Calculated properties

r2SCAN+rVV10 run on α-cristobalite SiO2(101) with a single-silanol density of 4.9 nm⁻², band of the O-H stretch of weakly hydrogen-bonded OH bonded to Si (the highest in wavenumber of 3 such; one mode per cell) at the reacting site after the step O-H* + HfI4 → O-HfI3* + HI, 1.6 nm² per periodic cell (remark: the product may have lower forms) finished: mean length of the stretching bonds = 0.963 Å, Cartesian force constant between the bond's two atoms (along the bond) = 49.4 eV/Å², hydrogen-bond length from H to O = 2.49 Å